{"compound": "a free-standing (101) film of 8 cation layers cut from polar orthorhombic (Pca21) ZrO2", "system": "polar axis c, with 2 × (F⁻ added on the positive face and O replaced by F on the negative face) per 37 Å² cell", "method": "r2SCAN on r2SCAN+rVV10 geometries", "remark": "not checked against measurements; includes the effect of the field from its faces' net charge", "area-normalized excess energy ΔE/2A (average of both faces, relative to the crystal and free HF and H2O at 0 K) [J m-2]": 0.552, "energy with respect to the bulk monoclinic (P21/c) phase and isolated HF and H2O molecules at 0 K [meV per cation]": 209.8, "ΔE_rxn per surface charge pair for bare slab + HF → modified slab + H2O [eV]": -3.122}
{"compound": "freestanding (111)-oriented film of R3-phase HfO2 (5 cation layers thick)", "system": "indexed on a 5.1 × 5.1 × 5.1 Å cell, with 1 × (OH⁻ added on the positive face and H⁺ added on the negative face) per 44 Å² cell, faces named by its polarization as cut", "method": "PBEsol on r2SCAN+rVV10 geometries", "remark": "not checked against measurements; the film left that phase as it relaxed, and what it became depends on the search", "surface excess energy per unit area relative to the parent crystal and gaseous H2O at 0 K, averaged over both sides [J m-2]": 0.547, "E − E_ref (ref.: bulk monoclinic P21/c with isolated H2O at 0 K) [meV per cation]": 343.0}
{"compound": "a free-standing (011) film of 8 cation layers cut from polar orthorhombic (Pca21) Hf0.5Zr0.5O2", "system": "polar axis c, Hf and Zr in alternate planes, with 2 × (OH⁻ added on the positive face and H⁺ added on the negative face) per 37 Å² cell", "method": "r2SCAN on r2SCAN+rVV10 geometries", "remark": "not checked against measurements; includes the effect of the field from its faces' net charge", "surface excess energy per unit area relative to the parent crystal and gaseous H2O at 0 K, averaged over both sides [J m-2]": 1.058, "E − E_ref (ref.: bulk monoclinic P21/c with isolated H2O at 0 K) [meV per cation]": 364.0}